Calculated properties

With r2SCAN-D4//ωB97X-D3(BJ), we obtain for the gas-phase abstraction SiHCl3 + CH3 → SiHCl2 + CH3Cl (remark: the same calculation in ωB97M-V missed its lab check on activation energies) an activation enthalpy ΔH‡ at 298 K for the doublet pathway from isolated reactants of 118.6 kJ/mol.